Simulation summary

In4AsBi3 (space group P-43m); r2SCAN; volume 35.8 Å³/atom
Cd1 In2 O6 Zn2 (space group R3m, No. 160), at 5 GPa; HSE06; calculated smallest direct gap 2.129 eV